Simulation summary

O vacancy holding two H in amorphous InGaZnO₄ (cooled at 3 K/ps), site-averaged value; DD-PBE0 (remark: a learned potential made the glass; not checked against measurements; in r2SCAN it would probably ionise first at some sites); Ea,min of a single metal-to-metal H hop, q = 0 0.78 eV; smallest single-jump barrier from two H on metal atoms to one on a metal and one in an OH group in the 0 charge state 1.38 eV; lowest single-step barrier for H₂ formation from two metal-bound H atoms in charge state 0 1.30 eV